Relaxed structures from a DFT study of these cases:
- a Si dangling bond (backed by three O) with added H near the interface of SiO2 on Si(001) under 1.5% biaxial compression
- a Si dangling bond (backed by three O) near the interface of SiO2 on Si(001) under 1.5% biaxial compression

They can include metastable forms and reference structures, such as a clean host or a free molecule. Learned potentials proposed many of the starting structures, and made any amorphous part.

A periodic cell (H7O69Si133, charge -1), relaxed in r2SCAN:
209
Lattice="10.7253 0 0 0 10.7253 0 0.5164 0.1638 30.357" pbc="T T T"
O 2.807 8.068 0.142
O 8.186 2.676 0.24
Si 4.417 4.031 0.628
Si 1.657 6.978 0.576
Si 3.902 9.208 0.595
Si 1.264 1.34 0.668
Si 9.034 9.01 0.733
Si 7.173 1.5 0.777
Si 9.303 3.742 0.798
Si 7.36 7.302 0.767
Si 2.809 5.312 1.832
Si 2.787 0.071 1.935
Si 8.211 5.457 1.966
Si 0.12 8.092 1.953
Si 5.51 8.118 1.954
Si 5.63 2.708 2.086
Si 0.042 2.603 2.186
Si 8.22 10.687 2.152
Si 4.165 1.368 3.348
Si 1.486 4.039 3.336
Si 4.175 6.664 3.266
Si 1.462 9.44 3.343
Si 6.912 4.109 3.423
Si 9.588 6.709 3.386
Si 6.752 9.433 3.449
Si 9.514 1.27 3.568
Si 2.824 2.706 4.729
Si 2.829 8.04 4.655
Si 8.172 8.05 4.73
Si 5.452 0.051 4.809
Si 8.188 2.714 4.815
Si 0.178 5.369 4.766
Si 5.492 5.395 4.75
Si 0.176 10.685 4.854
Si 4.161 4.043 6.125
Si 1.514 6.731 6.111
Si 6.842 6.724 6.136
Si 4.122 9.374 6.117
Si 1.502 1.361 6.152
Si 6.82 1.384 6.168
Si 9.56 4.031 6.159
Si 9.502 9.361 6.162
Si 0.152 2.68 7.538
Si 5.487 2.717 7.53
Si 2.831 5.386 7.509
Si 8.187 5.366 7.504
Si 0.142 8.03 7.507
Si 5.488 8.065 7.506
Si 2.811 10.722 7.517
Si 8.173 10.742 7.517
Si 9.514 1.346 8.915
Si 4.148 1.357 8.876
Si 1.498 4.029 8.889
Si 6.851 4.037 8.903
Si 4.166 6.72 8.909
Si 9.536 6.689 8.884
Si 1.458 9.386 8.893
Si 6.818 9.412 8.891
Si 8.17 8.035 10.219
Si 2.834 2.692 10.272
Si 8.17 2.69 10.3
Si 10.871 5.343 10.261
Si 5.516 5.375 10.28
Si 2.804 8.061 10.28
Si 10.854 10.718 10.282
Si 5.475 10.77 10.261
Si 1.494 1.341 11.636
Si 1.485 6.668 11.644
Si 6.865 6.715 11.648
Si 4.135 9.443 11.641
Si 9.478 9.358 11.613
Si 6.777 1.377 11.677
Si 4.186 4.027 11.661
Si 9.54 4.026 11.666
Si 10.895 2.669 13.009
Si 2.87 5.366 13.04
Si 8.199 5.369 13.047
Si 10.788 7.964 12.961
Si 5.503 8.096 12.953
Si 8.09 10.675 12.96
Si 5.475 2.729 13.13
Si 2.811 10.764 13.072
Si 9.452 1.293 14.238
Si 1.409 9.297 14.264
Si 1.548 3.986 14.396
Si 4.23 6.785 14.366
Si 6.783 9.371 14.424
Si 4.13 1.377 14.535
Si 6.864 4.102 14.491
Si 9.509 6.691 14.477
Si 10.725 10.58 15.562
Si 8.232 2.636 15.706
Si 10.931 5.32 15.747
Si 2.776 8.065 15.672
Si 5.698 5.675 15.829
Si 8.131 8.051 15.829
Si 2.997 2.903 15.947
Si 5.48 10.722 15.851
O 1.063 0.855 16.308
Si 9.943 3.608 16.953
Si 4.173 4.54 17.049
Si 7.13 1.125 17.111
Si 1.767 6.479 17.051
Si 3.913 9.49 17.099
Si 9.274 9.593 17.096
Si 0.788 1.975 17.451
O 2.308 2.567 17.46
Si 6.803 7.019 17.48
O 2.981 5.531 17.594
O 8.214 10.732 17.624
H 2.993 10.437 17.785
H 9.554 3.997 18.315
O 6.613 1.921 18.433
O 4.937 3.956 18.356
O 1.101 7.129 18.379
O 9.844 8.862 18.445
Si 5.257 8.402 18.63
O 10.933 1.213 18.753
Si 6.209 3.328 19.115
O 7.475 4.345 19.116
O 9.453 6.304 19.149
Si 10.49 7.555 19.164
Si 7.879 5.909 19.353
O 5.861 9.681 19.484
O 4.644 7.377 19.765
Si 10.693 1.239 20.358
O 5.757 3.069 20.621
O 10.921 7.97 20.658
O 9.129 1.192 20.808
O 0.62 2.607 20.863
O 7.61 6.207 20.933
O 0.671 10.614 20.921
O 4.491 0.793 20.972
Si 5.501 10.26 20.969
O 3.174 3.031 21.205
Si 4.448 7.517 21.382
Si 4.593 2.337 21.468
Si 10.756 9.282 21.592
O 6.861 10.769 21.642
Si 1.702 3.293 21.841
O 1.424 4.901 21.805
O 2.933 7.121 21.754
O 4.784 9.053 21.778
O 9.161 9.503 21.782
Si 8.427 0.218 21.921
O 5.426 6.542 22.205
Si 6.927 5.979 22.4
Si 2.232 5.993 22.681
O 6.902 4.426 22.858
O 5.059 2.489 23.005
O 0.761 9.075 22.998
O 1.522 2.598 23.276
O 8.622 0.77 23.412
O 3.382 5.166 23.453
O 7.663 6.83 23.556
O 1.297 6.665 23.799
Si 6.105 3.405 23.852
H 1.812 2.997 24.104
Si 0.641 8.069 24.254
O 9.835 7.789 24.598
O 7.063 2.424 24.671
Si 7.858 1.019 24.829
O 5.295 4.299 24.931
Si 3.832 4.971 24.987
Si 8.443 7.09 24.958
O 6.8 10.515 25.088
H 9.837 2.896 25.263
O 1.388 8.723 25.496
O 2.721 3.985 25.617
O 8.653 5.692 25.745
O 3.889 6.384 25.747
O 7.671 8.129 25.921
O 8.846 1.02 26.079
O 5.167 8.672 26.086
Si 6.641 9.343 26.192
H 2.881 10.537 26.402
Si 9.881 2.248 26.637
O 0.849 2.43 26.617
Si 4.321 7.507 26.826
Si 2.063 9.391 26.805
Si 2.048 3.38 26.971
Si 8.86 5.123 27.258
O 9.133 3.557 27.4
O 3.013 8.219 27.445
O 3.191 2.504 27.706
O 6.837 9.931 27.699
O 5.297 4.12 27.752
O 1.694 4.651 27.918
O 10.106 5.964 27.927
O 0.938 9.842 27.855
O 5.489 1.437 28.023
O 5.196 6.773 27.979
O 10.059 1.283 28.122
O 7.52 5.502 28.095
Si 4.632 2.761 28.337
Si 5.965 5.43 28.45
Si 6.145 0.171 28.786
Si 0.614 5.427 28.825
Si 10.735 10.763 28.82
O 9.703 9.702 29.545
O 1.393 6.625 29.593
O 5.015 10.039 29.587
H 7.583 7.24 29.694
O 7.167 0.779 29.876
O 4.497 3.004 29.94
O 10.752 4.413 29.936
O 0.929 0.466 30.113
O 5.771 5.281 30.069
H 2.363 2.531 30.158

A periodic cell (H7O69Si133, charge -1), relaxed in r2SCAN:
209
Lattice="10.7253 0 0 0 10.7253 0 0.5164 0.1638 30.357" pbc="T T T"
O 2.79 8.08 0.147
O 8.189 2.694 0.242
Si 4.333 4.067 0.58
Si 1.631 7.003 0.588
Si 3.91 9.195 0.611
Si 1.3 1.248 0.729
Si 7.144 1.532 0.754
Si 9.315 3.737 0.828
Si 7.344 7.256 0.77
Si 9.004 8.97 0.761
Si 2.769 5.324 1.843
Si 2.841 0.049 1.998
Si 5.592 2.747 2.037
Si 8.219 5.444 1.997
Si 0.102 8.096 1.985
Si 5.503 8.084 1.96
Si 8.177 10.689 2.124
Si 0.051 2.567 2.185
Si 1.475 4.022 3.344
Si 4.156 6.653 3.278
Si 4.195 1.385 3.366
Si 6.888 4.099 3.417
Si 9.589 6.699 3.414
Si 1.459 9.435 3.368
Si 6.743 9.418 3.445
Si 9.493 1.247 3.556
Si 2.825 2.701 4.738
Si 2.821 8.028 4.673
Si 8.167 8.046 4.74
Si 5.464 0.046 4.818
Si 8.172 2.699 4.804
Si 0.174 5.349 4.782
Si 5.48 5.386 4.757
Si 0.161 10.681 4.861
Si 4.158 4.034 6.137
Si 1.512 6.713 6.125
Si 6.834 6.717 6.14
Si 4.119 9.372 6.121
Si 1.494 1.356 6.154
Si 6.827 1.371 6.18
Si 9.544 4.015 6.16
Si 9.499 9.351 6.174
Si 0.145 2.673 7.542
Si 5.487 2.704 7.536
Si 2.831 5.376 7.524
Si 8.18 5.357 7.507
Si 0.14 8.017 7.515
Si 5.484 8.061 7.511
Si 2.804 10.716 7.52
Si 8.177 10.733 7.532
Si 4.144 1.347 8.88
Si 9.517 1.337 8.926
Si 1.493 4.018 8.896
Si 6.849 4.027 8.909
Si 4.167 6.714 8.917
Si 9.532 6.677 8.889
Si 1.458 9.375 8.897
Si 6.816 9.403 8.899
Si 8.168 8.024 10.225
Si 2.833 2.683 10.278
Si 8.171 2.681 10.307
Si 10.869 5.334 10.268
Si 5.517 5.367 10.285
Si 2.805 8.053 10.287
Si 10.857 10.707 10.289
Si 5.472 10.761 10.266
Si 1.497 1.329 11.642
Si 1.486 6.659 11.649
Si 9.479 9.347 11.618
Si 4.137 9.434 11.648
Si 6.777 1.369 11.681
Si 4.186 4.019 11.665
Si 9.541 4.016 11.673
Si 6.867 6.704 11.656
Si 10.897 2.656 13.013
Si 2.873 5.359 13.044
Si 10.79 7.955 12.966
Si 5.507 8.088 12.96
Si 8.09 10.664 12.963
Si 5.479 2.725 13.134
Si 8.203 5.359 13.055
Si 2.815 10.754 13.079
Si 9.451 1.281 14.241
Si 1.413 9.287 14.269
Si 1.553 3.974 14.395
Si 4.236 6.776 14.372
Si 6.791 9.359 14.433
Si 4.138 1.369 14.536
Si 6.868 4.095 14.5
Si 9.515 6.682 14.483
Si 10.731 10.573 15.565
Si 8.239 2.626 15.712
Si 10.936 5.306 15.746
Si 2.78 8.056 15.677
Si 5.71 5.676 15.838
Si 8.143 8.041 15.839
Si 3.007 2.896 15.944
Si 5.489 10.717 15.854
O 1.07 0.868 16.282
Si 9.949 3.6 16.962
Si 4.183 4.534 17.047
Si 1.771 6.464 17.05
Si 7.139 1.117 17.122
Si 3.918 9.488 17.095
Si 9.288 9.585 17.108
Si 0.8 1.966 17.449
O 2.319 2.56 17.455
Si 6.819 7.013 17.499
O 2.986 5.518 17.59
O 8.222 10.72 17.626
H 2.995 10.434 17.777
O 4.951 3.948 18.347
H 9.549 3.999 18.317
O 6.624 1.917 18.439
O 1.095 7.1 18.376
O 9.856 8.847 18.451
Si 5.269 8.41 18.625
O 10.958 1.179 18.737
Si 6.21 3.319 19.127
O 7.475 4.339 19.145
O 9.452 6.299 19.189
Si 10.501 7.541 19.179
Si 7.881 5.9 19.399
O 5.856 9.691 19.482
O 4.651 7.374 19.742
Si 10.66 1.218 20.337
O 5.726 3.056 20.62
O 9.088 1.134 20.722
O 10.972 7.963 20.658
O 0.544 2.611 20.843
O 0.661 10.62 20.935
O 4.469 0.782 20.974
O 7.613 6.186 20.981
Si 5.496 10.262 20.975
O 3.116 3.004 21.114
Si 4.539 2.336 21.448
Si 4.441 7.512 21.358
Si 10.744 9.276 21.583
O 1.404 4.916 21.716
O 2.913 7.137 21.701
O 9.137 9.448 21.687
O 6.848 10.769 21.651
Si 1.661 3.303 21.772
O 4.785 9.04 21.768
Si 8.427 0.177 21.892
O 5.389 6.508 22.176
Si 6.881 5.944 22.428
Si 2.207 5.999 22.606
O 6.856 4.389 22.872
O 4.93 2.542 22.992
O 0.719 9.086 23.013
O 1.502 2.656 23.237
O 8.746 0.691 23.348
O 3.348 5.164 23.383
O 7.543 6.804 23.625
O 1.291 6.659 23.746
Si 6.029 3.376 23.867
H 1.886 3.075 24.013
Si 0.594 8.032 24.226
H 9.116 2.608 24.531
O 9.795 7.689 24.509
O 6.862 2.335 24.712
Si 8.237 1.38 24.78
O 5.239 4.335 24.921
Si 3.813 5.064 24.92
Si 8.397 7.08 24.977
O 7.207 10.656 25.155
O 1.277 8.632 25.539
O 2.66 4.135 25.596
O 3.932 6.523 25.591
O 8.616 5.672 25.771
O 7.743 8.144 25.991
O 5.311 8.802 25.962
Si 6.812 9.486 26.137
O 9.103 1.088 26.215
H 2.743 10.586 26.187
O 0.7 2.606 26.461
Si 4.446 7.63 26.665
Si 2.067 9.4 26.718
Si 1.973 3.482 26.9
Si 9.969 2.136 27.055
Si 8.82 5.106 27.269
O 3.147 8.341 27.327
O 9.173 3.531 27.352
O 3.052 2.527 27.633
O 5.159 4.133 27.71
O 6.843 9.988 27.71
O 5.269 6.808 27.812
O 1.618 4.696 27.908
O 1.028 9.852 27.874
O 5.34 1.435 28.041
O 10.024 5.961 27.984
O 7.466 5.347 28.116
Si 4.495 2.775 28.302
O 10.313 1.326 28.444
Si 5.887 5.429 28.377
Si 6.105 0.204 28.768
Si 0.568 5.463 28.854
Si 10.876 10.632 28.971
O 1.356 6.668 29.597
O 9.741 9.617 29.552
O 5.033 10.047 29.624
H 7.581 7.175 29.698
O 7.146 0.877 29.81
O 4.347 3.058 29.901
O 10.758 4.423 29.963
O 5.634 5.335 29.996
H 2.274 2.355 30.065
O 1.031 0.203 30.307

A periodic cell (H7O69Si133, charge +1), relaxed in r2SCAN:
209
Lattice="10.7253 0 0 0 10.7253 0 0.5164 0.1638 30.357" pbc="T T T"
O 2.769 8.069 0.116
O 8.19 2.667 0.207
Si 4.347 4.032 0.624
Si 1.624 6.986 0.591
Si 3.88 9.185 0.607
Si 1.268 1.303 0.723
Si 7.141 1.526 0.77
Si 9.303 3.731 0.797
Si 7.321 7.258 0.766
Si 8.987 8.959 0.768
Si 2.769 5.316 1.842
Si 2.801 0.053 1.965
Si 8.209 5.441 1.969
Si 0.095 8.087 1.976
Si 5.484 8.093 1.956
Si 5.598 2.726 2.07
Si 8.174 10.684 2.128
Si 10.756 2.595 2.191
Si 1.466 4.034 3.349
Si 4.147 6.657 3.275
Si 4.165 1.372 3.358
Si 6.893 4.106 3.417
Si 9.57 6.696 3.401
Si 1.444 9.438 3.357
Si 6.727 9.423 3.443
Si 9.482 1.257 3.554
Si 2.814 2.706 4.733
Si 2.81 8.037 4.665
Si 8.155 8.05 4.729
Si 5.445 0.048 4.813
Si 8.166 2.707 4.808
Si 0.162 5.362 4.779
Si 5.478 5.394 4.75
Si 0.154 10.691 4.852
Si 1.486 1.365 6.15
Si 4.15 4.043 6.126
Si 1.499 6.728 6.119
Si 6.826 6.727 6.136
Si 4.107 9.377 6.118
Si 6.81 1.381 6.171
Si 9.538 4.025 6.157
Si 9.487 9.36 6.16
Si 0.14 2.686 7.537
Si 5.477 2.719 7.528
Si 2.824 5.389 7.51
Si 8.174 5.37 7.501
Si 0.129 8.034 7.506
Si 5.476 8.071 7.506
Si 2.799 10.729 7.515
Si 8.166 10.744 7.519
Si 9.508 1.35 8.914
Si 4.139 1.362 8.875
Si 1.487 4.036 8.887
Si 6.84 4.042 8.899
Si 4.157 6.726 8.906
Si 9.524 6.694 8.881
Si 1.447 9.393 8.888
Si 6.809 9.417 8.89
Si 8.163 8.044 10.218
Si 5.473 0.055 10.259
Si 2.826 2.701 10.268
Si 8.165 2.697 10.292
Si 5.511 5.384 10.274
Si 10.865 5.356 10.257
Si 2.797 8.072 10.272
Si 10.849 10.726 10.28
Si 1.489 1.35 11.632
Si 1.478 6.688 11.637
Si 6.859 6.724 11.644
Si 9.474 9.368 11.612
Si 4.129 9.454 11.631
Si 6.783 1.385 11.675
Si 4.18 4.038 11.652
Si 9.533 4.035 11.654
Si 5.501 8.114 12.944
Si 10.887 2.681 12.997
Si 2.869 5.388 13.023
Si 8.199 5.38 13.037
Si 10.79 7.988 12.963
Si 8.103 10.69 12.969
Si 5.476 2.742 13.114
Si 2.811 10.775 13.064
Si 9.468 1.308 14.255
Si 1.407 9.327 14.271
Si 1.538 4.01 14.364
Si 4.223 6.809 14.354
Si 6.779 9.388 14.418
Si 4.139 1.386 14.517
Si 6.864 4.111 14.475
Si 9.509 6.704 14.465
Si 10.725 10.589 15.595
Si 8.221 2.647 15.704
Si 10.932 5.337 15.734
Si 2.773 8.086 15.672
Si 5.7 5.692 15.8
Si 8.121 8.053 15.815
Si 3.01 2.939 15.883
Si 5.486 10.742 15.852
O 1.033 0.793 16.466
Si 9.933 3.629 16.936
Si 4.174 4.564 17.006
Si 1.771 6.489 17.038
Si 7.137 1.136 17.123
Si 3.916 9.513 17.094
Si 9.255 9.584 17.087
O 2.335 2.619 17.407
Si 0.818 2.044 17.462
Si 6.797 7.019 17.456
O 2.986 5.542 17.587
O 8.231 10.749 17.643
H 3.017 10.448 17.825
O 4.928 3.951 18.316
H 9.542 4.013 18.301
O 1.101 7.115 18.387
O 6.62 1.917 18.468
O 9.841 8.867 18.452
Si 5.265 8.403 18.594
O 0.382 1.49 18.923
Si 6.186 3.338 19.093
O 9.441 6.292 19.144
Si 10.478 7.54 19.139
O 7.448 4.353 19.169
Si 7.859 5.926 19.329
O 5.883 9.659 19.498
O 4.641 7.377 19.741
Si 10.672 1.225 20.424
O 5.67 3.105 20.602
O 9.078 1.128 20.716
O 10.893 7.923 20.662
O 7.601 6.268 20.921
O 0.633 10.571 20.917
O 4.482 0.771 20.983
Si 5.492 10.23 20.96
O 0.473 2.468 21.338
Si 4.443 7.512 21.341
O 3.11 2.922 21.354
Si 4.606 2.3 21.478
Si 10.721 9.233 21.575
O 2.918 7.118 21.718
O 6.825 10.753 21.696
O 1.39 4.899 21.829
O 4.763 9.038 21.782
O 9.128 9.47 21.799
Si 8.401 0.187 21.862
Si 1.679 3.325 21.89
O 5.388 6.522 22.195
Si 6.912 6.015 22.365
Si 2.237 6.022 22.662
O 6.923 4.452 22.827
O 5.099 2.473 23.012
O 0.738 9.062 22.991
O 8.687 0.845 23.313
O 3.366 5.13 23.411
O 1.619 2.854 23.576
O 7.597 6.86 23.568
Si 6.142 3.431 23.816
O 1.327 6.66 23.814
H 0.865 2.338 23.896
Si 0.629 8.058 24.244
H 2.085 3.342 24.371
O 7.145 2.491 24.648
O 9.831 7.733 24.564
Si 7.986 1.117 24.745
O 5.308 4.302 24.903
Si 3.877 5.019 24.937
Si 8.417 7.095 24.943
O 7.042 10.594 25.171
O 2.703 4.01 25.539
O 1.341 8.727 25.5
O 8.609 5.679 25.72
O 3.919 6.435 25.666
O 9.209 1.342 25.779
O 7.726 8.151 25.954
O 5.24 8.734 26.028
Si 6.719 9.387 26.216
H 2.841 10.562 26.336
O 0.724 2.602 26.396
Si 4.388 7.554 26.756
Si 2.077 9.39 26.776
Si 9.955 2.17 26.944
Si 1.991 3.464 26.926
O 9.165 3.544 27.235
Si 8.812 5.129 27.234
O 3.074 8.25 27.376
O 3.044 2.512 27.665
O 5.135 4.118 27.705
O 6.848 10.002 27.708
O 1.605 4.726 27.826
O 10.026 5.963 27.933
O 5.253 6.776 27.877
O 0.978 9.834 27.86
O 5.339 1.416 28.004
O 7.453 5.33 28.062
O 10.123 1.206 28.219
Si 4.503 2.753 28.333
Si 5.89 5.387 28.414
Si 6.078 0.2 28.798
Si 0.556 5.459 28.836
Si 10.795 10.626 28.932
O 9.699 9.608 29.541
O 1.348 6.638 29.587
O 5 10.016 29.586
H 7.561 7.195 29.686
O 7.118 0.879 29.813
O 4.383 3.018 29.918
O 10.724 4.364 29.87
O 5.68 5.27 30.017
H 2.281 2.442 30.106
O 0.936 0.367 30.2

A periodic cell (H7O69Si133, charge -1), relaxed in r2SCAN:
209
Lattice="10.7253 0 0 0 10.7253 0 0.5164 0.1638 30.357" pbc="T T T"
O 2.784 8.065 0.145
O 8.185 2.669 0.252
Si 4.359 4.025 0.59
Si 1.632 6.98 0.592
Si 3.901 9.181 0.605
Si 1.272 1.3 0.703
Si 7.148 1.515 0.798
Si 9.29 3.738 0.836
Si 7.337 7.259 0.783
Si 9.01 8.958 0.77
Si 2.783 5.303 1.834
Si 2.807 0.052 1.958
Si 8.199 5.441 2.007
Si 0.107 8.078 1.99
Si 5.495 8.088 1.969
Si 5.593 2.725 2.072
Si 8.194 10.674 2.145
Si 0.04 2.584 2.195
Si 1.478 4.024 3.348
Si 4.155 6.643 3.277
Si 4.169 1.364 3.361
Si 6.884 4.095 3.436
Si 9.581 6.692 3.418
Si 1.458 9.433 3.36
Si 6.742 9.414 3.455
Si 9.498 1.249 3.567
Si 2.819 2.695 4.74
Si 2.82 8.026 4.668
Si 8.164 8.041 4.747
Si 5.453 0.04 4.818
Si 8.173 2.696 4.816
Si 0.174 5.349 4.786
Si 5.476 5.385 4.767
Si 0.166 10.678 4.863
Si 4.154 4.029 6.141
Si 1.51 6.716 6.126
Si 6.833 6.714 6.148
Si 4.117 9.364 6.124
Si 1.494 1.352 6.16
Si 6.818 1.369 6.18
Si 9.547 4.012 6.166
Si 9.499 9.35 6.175
Si 0.146 2.67 7.547
Si 5.486 2.704 7.54
Si 2.829 5.375 7.524
Si 8.182 5.355 7.511
Si 0.14 8.018 7.518
Si 5.483 8.058 7.516
Si 2.806 10.712 7.523
Si 8.173 10.732 7.531
Si 4.144 1.345 8.883
Si 9.515 1.335 8.928
Si 1.494 4.017 8.9
Si 6.85 4.027 8.913
Si 4.166 6.711 8.92
Si 9.534 6.676 8.891
Si 1.458 9.375 8.902
Si 6.816 9.402 8.901
Si 8.171 8.024 10.226
Si 2.836 2.683 10.28
Si 8.174 2.683 10.309
Si 10.871 5.334 10.27
Si 5.519 5.367 10.289
Si 2.807 8.053 10.289
Si 10.857 10.708 10.293
Si 5.474 10.761 10.267
Si 1.498 1.333 11.645
Si 9.481 9.346 11.62
Si 4.14 9.434 11.65
Si 6.779 1.371 11.678
Si 4.189 4.019 11.668
Si 9.545 4.017 11.678
Si 1.489 6.658 11.65
Si 6.87 6.706 11.658
Si 10.902 2.661 13.02
Si 2.874 5.358 13.047
Si 10.793 7.953 12.967
Si 5.512 8.091 12.962
Si 8.091 10.667 12.959
Si 5.487 2.726 13.134
Si 8.207 5.363 13.059
Si 2.818 10.757 13.079
Si 9.451 1.282 14.237
Si 1.416 9.285 14.265
Si 1.556 3.98 14.408
Si 4.242 6.774 14.37
Si 6.795 9.368 14.431
Si 4.144 1.375 14.534
Si 6.876 4.094 14.502
Si 9.521 6.683 14.49
Si 10.74 10.581 15.558
Si 8.253 2.632 15.715
Si 2.787 8.056 15.669
Si 10.939 5.309 15.766
Si 5.715 5.673 15.836
Si 8.156 8.061 15.834
Si 3.02 2.899 15.948
Si 5.494 10.726 15.853
O 1.088 0.893 16.235
Si 9.966 3.59 16.979
Si 7.144 1.131 17.122
Si 4.189 4.538 17.061
Si 1.78 6.477 17.058
Si 3.92 9.492 17.084
Si 9.301 9.605 17.113
Si 0.823 1.95 17.445
O 2.341 2.546 17.456
Si 6.827 7.022 17.478
O 2.993 5.527 17.593
O 8.224 10.732 17.624
H 2.992 10.434 17.767
H 9.555 3.974 18.334
O 6.634 1.934 18.437
O 4.958 3.96 18.361
O 1.121 7.147 18.377
O 9.854 8.861 18.456
Si 5.269 8.406 18.608
O 10.979 1.104 18.694
Si 6.223 3.335 19.136
O 7.485 4.361 19.131
O 9.479 6.304 19.139
Si 10.512 7.557 19.175
Si 7.907 5.919 19.361
O 5.877 9.684 19.454
O 4.641 7.382 19.727
Si 10.77 1.232 20.313
O 5.781 3.072 20.637
O 9.183 1.165 20.718
O 0.7 2.618 20.708
O 10.938 7.971 20.667
O 7.655 6.243 20.939
Si 5.529 10.256 20.948
O 0.729 10.606 20.915
O 4.539 0.793 20.968
O 3.203 3.025 21.233
Si 4.436 7.517 21.346
Si 4.604 2.337 21.488
Si 10.816 9.291 21.602
O 6.914 10.724 21.605
O 1.451 4.867 21.727
O 2.928 7.115 21.714
O 4.8 9.048 21.747
O 9.224 9.523 21.827
Si 8.476 0.233 21.851
Si 1.687 3.213 21.907
O 5.433 6.548 22.152
Si 6.929 6.011 22.384
Si 2.248 5.93 22.608
O 6.926 4.463 22.855
O 5.166 2.442 23.01
O 0.82 9.051 23.007
O 8.649 0.886 23.309
O 1.478 2.612 23.307
O 3.455 5.179 23.378
O 7.601 6.877 23.578
Si 6.139 3.431 23.841
O 1.356 6.614 23.773
H 10.332 3.537 23.946
H 9.689 3.89 24.12
Si 0.679 7.998 24.217
O 9.864 7.705 24.526
O 7.161 2.531 24.706
Si 8.01 1.164 24.753
O 5.306 4.295 24.925
Si 3.877 5.045 24.91
Si 8.448 7.107 24.935
O 7.06 10.637 25.197
O 1.34 8.626 25.532
O 4.054 6.515 25.573
O 2.748 4.225 25.693
O 9.211 1.323 25.82
O 8.592 5.705 25.751
O 7.784 8.188 25.945
O 5.292 8.79 26.088
Si 6.779 9.42 26.222
H 2.828 10.529 26.291
O 0.754 2.613 26.501
Si 4.438 7.563 26.727
Si 2.094 9.35 26.752
Si 9.989 2.175 26.934
Si 2.041 3.482 26.903
Si 8.843 5.119 27.233
O 9.158 3.531 27.264
O 3.119 8.24 27.377
O 3.11 2.496 27.624
O 5.247 4.088 27.725
O 6.933 9.996 27.742
O 10.086 5.935 27.915
O 5.282 6.765 27.873
O 1.015 9.805 27.875
O 5.394 1.399 28.03
O 1.67 4.632 27.99
O 7.519 5.364 28.127
O 10.119 1.189 28.23
Si 4.544 2.743 28.299
Si 5.94 5.391 28.407
Si 6.127 0.181 28.802
Si 0.585 5.435 28.852
Si 10.816 10.619 28.906
O 1.34 6.65 29.611
O 9.731 9.594 29.555
O 5.042 9.994 29.597
H 7.579 7.185 29.708
O 7.136 0.844 29.866
O 4.402 3.01 29.902
O 10.695 4.423 29.946
O 5.695 5.281 30.023
H 2.297 2.449 30.103
O 0.947 0.354 30.202
